Computed values

Compound  Symmetry  Functional  Result
MgAl$_2$SiN$_4$  Pmn2$_1$, no. 31  HISS  calculated HISS band gap 6.66 eV; calculated HISS minimum direct gap minus fundamental gap 0.12 eV
Ba4AgGa5Se12  P-4  HISS  calculated HISS band gap 3.14 eV; calculated HISS minimum direct gap minus fundamental gap 0.00 eV
Sr23HgSi8O40  P2  HISS  calculated HISS band gap 4.94 eV
AlAsS  Pbam, no. 55  HISS  calculated HISS band gap 2.46 eV; calculated HISS minimum direct gap minus fundamental gap 0.14 eV
Na$_3$Cd$_2$SbO$_6$  C2/c, no. 15  HISS  calculated HISS band gap 4.10 eV; calculated HISS minimum direct gap minus fundamental gap 0.06 eV
zinc beryllium sulfide ZnBeS$_2$  I$\bar{4}$2d, no. 122  HISS  calculated HISS band gap 4.58 eV; calculated HISS minimum direct gap minus fundamental gap 0.00 eV
ordered ZnSe$_{0.2}$S$_{0.8}$  I$\bar{4}$m2, no. 119  HISS  calculated HISS band gap 3.56 eV; calculated HISS minimum direct gap minus fundamental gap 0.00 eV
Ba2CaH6  Fm-3m  HISS  calculated HISS band gap 3.70 eV; calculated HISS minimum direct gap minus fundamental gap 0.06 eV
Mg31SnTe24S8  Cmm2  HISS  calculated HISS band gap 1.54 eV
Lu$_2$Zn$_6$Th$_2$O$_6$S$_7$  P3m1, no. 156  HISS  calculated HISS band gap 1.02 eV; calculated HISS minimum direct gap minus fundamental gap 0.00 eV
Na2BeSiSe4  C2/c  HISS  calculated HISS band gap 3.29 eV; calculated HISS minimum direct gap minus fundamental gap 0.00 eV